Calculated properties

| compound | method | remark | unrelaxed separation energy per unit area [J m-2] | sheet-to-surface distance [angstrom] | contact work function [eV] | sheet-induced vacuum level shift [eV] |
|---|---|---|---|---|---|---|
| monolayer BiOCl on TiS2 | r2SCAN+rVV10 | - | 0.220 | 3.23 | 5.97 | -0.0686 |
| Pt(111) contact to 1L ZrSe2 | r2SCAN+rVV10 | the sheet didn't stay whole | 1.37 | 2.42 | 5.83 | -0.710 |
| IrTe2 contact to 1L GeSe | r2SCAN+rVV10 | - | 0.397 | 3.25 | 5.07 | -0.203 |
| monolayer WSe2 on Mg(0001) | r2SCAN+rVV10 | - | 0.335 | 3.15 | 3.94 | 0.202 |
| monolayer PbI2 on NbS2 | r2SCAN+rVV10 | - | 0.209 | 3.42 | 6.30 | -0.232 |
| monolayer PtSe2 on Pt(111) | r2SCAN+rVV10 | - | 1.49 | 2.30 | 5.83 | -0.699 |
| monolayer Bi2Se3 on Cd(0001) | r2SCAN+rVV10 | - | 0.475 | 3.03 | 4.04 | 0.541 |
| NiSi2(111) contact to 1L WS2 | r2SCAN+rVV10 | - | 0.350 | 3.17 | 4.66 | -0.0492 |